DFT results

| compound | space group | functional | direction-averaged hole mass [m0] |
|---|---|---|---|
| B2Br3CdDy3F2H8O2 | P3, trigonal | r2SCAN+rVV10, averaged at 300 K | 1.87 |
| BiInO3 | Pna21 | r2SCAN, without spin-orbit coupling, averaged at 300 K, over all directions | 3.14 |
| O4SbSc | P2_1/c, monoclinic | r2SCAN+rVV10, averaged at 300 K | 1.92 |
| Li6MgTe4 | R-3m, rhombohedral | r2SCAN+rVV10, without spin-orbit coupling, averaged at 300 K, over all directions | 0.67 |